{"compound": "LuNi2B2C", "space_group": "I4/mmm", "method": "PBEsol", "formation energy from the elements [eV per atom]": -0.54}
{"compound": "hafnium zirconate (HfZrO₄)", "space_group": "I4₁/a", "method": "r2SCAN", "remark": "doubtful: it includes the strain energy of another functional's geometry", "formation energy from the elements [eV per atom]": -3.81}
{"compound": "β-quartz germanium(IV) oxide", "method": "revPBE", "remark": "doubtful: it includes the strain energy of another functional's geometry", "formation energy from the elements [eV per atom]": -1.44, "experimental value": "GeO2 (hexagonal, P3121): formation enthalpy = -551 kJ/mol (298 K)"}
{"compound": "Nb₃TaP₃N", "space_group": "Pm", "method": "PET-OMat-S (machine-learned potential)", "formation energy from the elements [eV per atom]": -0.86}